Computed values

a-InGaZnO (In:Ga:Zn = 2:1:1), O atom (bonded to 2 In and 1 Ga; 3.76 Å from the defect) at interstitial H (charge -1; as H on metal; nearest metals In at 1.8 Å, Ga at 1.9 Å, Ga at 2.7 Å, Ga at 3.2 Å and In at 3.2 Å) by r²SCAN (remark: not checked against measurements; a learned potential made the glass; the structure isn't a minimum in HSE06; usually not the lowest form at this charge; includes a lasting rearrangement of the glass; without the cell's charged background, about 0.2 eV higher per unit of positive charge; with the core hole its sign may differ) => initial-state O 1s binding-energy shift (relative to its element's mean in the defect-free film) -0.73 eV, initial-state O 1s binding-energy shift (relative to the same atom without the defect) -0.28 eV
HfZrO₄ in Pc, O vacancy neighboring a W dopant on a Hf site, polar orthorhombic phase, Hf and Zr in alternate (001) planes, charge 0, spin 1, on the O site with 2 Hf and 2 Zr at a mean 2.19 Å, about C1 symmetry, nucleus: Zr with 7 O at 2.04 to 2.29 Å, 3.46 Å from the atom with the most spin by PBEsol on HSE06 geometries (remark: hardly checked against measurements for such a metal; the isotropic part lacks core polarization) => axial ⁹¹Zr hyperfine coupling b (A∥ = a + 2b) -0.29 MHz
4H-SiC, C-on-Si antisite defect neighboring a B dopant on a Si site, 4H polytype, charge 0, spin 1/2, on the quasi-cubic site of Si and the quasi-cubic site of Si, about C1 symmetry, nucleus: C with 1 C at 1.67 Å and 3 Si at 1.92 to 1.94 Å, 2.53 Å from the atom with the most spin by PBEsol on HSE06 geometries => isotropic ¹³C hyperfine coupling a 43.3 MHz, axial ¹³C hyperfine coupling b (A∥ = a + 2b) 5.94 MHz, net spin on the atom (in its Voronoi cell) 0.058 electrons
low-cristobalite SiO₂(101) (single-silanol coverage: 4.9 nm⁻²), band of the O-H stretch of weakly hydrogen-bonded OH bonded to Si (the higher in wavenumber of 2 such; 2 modes per cell) at the reacting site before the step O-H* + SiMe3(NEt2) → O-SiMe2(NEt2)* + CH4, cell area 1.6 nm² by PBEsol (remark: not checked against measurements; rough, from few k-points) => infrared intensity (per cell, summed over both in-plane directions) 790 km/mol
the gas-phase dissociative electron attachment e⁻ + Te(tBu)Cl → Te(tBu)⁻ + Cl by r2SCAN-D4//ωB97X-D3(BJ) (remark: not checked against measurements) => thermochemical threshold energy at 0 K 0.98 eV
bare Ta(110), ordered monolayer of the thiol C18H38S (R-SH → RS* + ½ H2, R = octadecyl), 3.72 molecules per nm², 2 per cell by optB88-vdW on rev-vdW-DF2 geometries (remark: not checked against measurements; noisy by about 0.05 eV) => work function of the uncoated surface 4.99 eV
C in Fd-3m, Ru on C's site, charge -1, spin 1/2, about C3v symmetry, nucleus: C with 4 C at 1.50 to 1.56 Å and 1 Ru at 2.47 Å, 2.47 Å from the atom with the most spin, mean of 3 alike by HSE06 => principal ¹³C hyperfine value (smallest in size) -9.02 MHz, principal ¹³C hyperfine value (middle in size) -9.52 MHz, principal ¹³C hyperfine value (largest in size) -11.4 MHz, core-polarization part of the isotropic ¹³C hyperfine coupling 1.56 MHz
gaseous RuO(CH3N(CH3)NH)F3 by ωB97M-V//ωB97X-D3(BJ) (remark: spin-contaminated) => ground-state spin multiplicity 1